DFT results

[PBEsol on HSE06 geometries] InGaZnO4 [P2/m], Si on Ga's site next to interstitial O, Ga and Zn ordered in rows, charge 0, spin 1/2, about C1 symmetry, nucleus: In with 6 O at 2.14 to 2.26 Å, 3.59 Å from the atom with the most spin (remark: this charge is never the stable one; the sign means little, as η is near 1): C_Q(¹¹⁵In) = -166 MHz